Calculated properties

With r2SCAN+rVV10, we obtain for the reaction [C2H6N]* + HfCl4 → Cl* + [C2H6N]HfCl3* at a full inhibitor layer of (dimethylamino)trimethylsilane (bound by SiMe3(NMe2) → SiC3H9* + C2H6N*; 1.2 per nm²) on (110)-oriented W with a (2×1) superstructure of O in threefold hollows (one O per two surface W atoms) (1.70 nm² supercell) (remark: not checked against measurements; a higher saddle may lie on the way; an unconfirmed saddle; other bonds change too) an E_TS relative to the separated reactants of -0.57 eV and a barrier height measured from the adsorbed state of 1.19 eV.